We ran MS2 on Ca2N in R-3m, #166 (at 3 GPa) and found that its N(E) within ~0.2 eV of EF is 0.322 states/eV per atom and its Fermi-surface average of vF is 4.295 10⁵ m/s.